First-principles data

Calculations on C$_{7}$H$_{8}$As$_{2}$O$_{2}$ (Cc) with HSE06+D3 yield a mean atomic volume of 10.9 A^3/atom.